DFT results

[r2SCAN on HSE06 geometries] wurtzite GaN (P63mc), Li on Ga's site next to interstitial H, charge +1, spin 1, about Cs symmetry: total spin-up minus spin-down population of the Ga atoms = -0.06 electrons, total spin-up minus spin-down population of the H atoms = 0.00 electrons, total spin-up minus spin-down population of the Li atoms = 0.05 electrons, total spin-up minus spin-down population of the N atoms = 2.00 electrons